1. NiCuAl4 (P3m1): DFT-HSE06 D(E) averaged from about 0.2 eV below to about 0.2 eV above EF 0.241 states/eV per atom
2. MnPt4Ni5 (P4/m, tetragonal): DFT-r2SCAN D(E) averaged from about 0.2 eV below to about 0.2 eV above EF 0.924 states/eV per atom, spin polarisation near the Fermi level -56.25 %, maximum spin magnetic moment on a single atom 3.843 Bohr magnetons
3. In2BiSe (R-3m, rhombohedral), in the In2BiTe lattice: rMS-RPBEl D(E) averaged from about 0.2 eV below to about 0.2 eV above EF 0.439 states/eV per atom, mean magnitude of the group velocity on the Fermi surface 8.334 10⁵ m/s
4. Ta2Ir5Fe (Amm2, orthorhombic): DFT-PBEsol D(E) averaged from about 0.2 eV below to about 0.2 eV above EF 0.650 states/eV per atom, spin polarisation near the Fermi level -28.85 %
5. Au5Sn (R32, rhombohedral), under biaxial strain of -4.5% in the (11-20) plane: TPSS D(E) averaged from about 0.2 eV below to about 0.2 eV above EF 0.294 states/eV per atom
6. AgZnGa2 (Cmcm, orthorhombic): DFT-PBEsol D(E) averaged from about 0.2 eV below to about 0.2 eV above EF 0.274 states/eV per atom
7. Fe2Si (P-3m1, trigonal), under biaxial strain of +0.5% in the (0001) plane: DFT (LDA) D(E) averaged from about 0.2 eV below to about 0.2 eV above EF 0.638 states/eV per atom, spin polarisation near the Fermi level 38.83 %, maximum spin magnetic moment on a single atom 2.386 Bohr magnetons, magnetocrystalline anisotropy per atom (positive favours an easy axis over an easy plane) -0.051 meV atom⁻¹, uniaxial magnetocrystalline anisotropy constant Ku (positive for easy axis) -0.809 MJ/m³, μ_orb of the most magnetic element 0.012 Bohr magnetons
8. Ta2TiSi2C5 (P3m1, trigonal), 10 GPa: OFR2 D(E) averaged from about 0.2 eV below to about 0.2 eV above EF 0.353 states/eV per atom